| Crystal | Symmetry | Method | Softest optical mode frequency at q = 0 (negative if unstable) [cm-1] |
|---|---|---|---|
| PbSi2N4 | Cc, #9 | PET-OMAD-S (machine-learned potential) | 68.87 |
| Ge4SSe2Te | Pmmm, #47 | PET-OMat-S (machine-learned potential) | -134.9 |